When cubic Li$_{3}$Bi [Fm-3m] is calculated with GW (G0W0 from PBE), the calculated smallest valence-to-conduction band gap at the same k-point is 1.663 eV. When trigonal AlBP$_{2}$ [P3m1] (-1.5% [1-100] uniaxial strain) is calculated with DFT-LDA, the total energy per atom referenced to zero strain is 2.174 meV atom⁻¹ and the uniaxial stress (+ tensile, − compressive) is -3.044 GPa.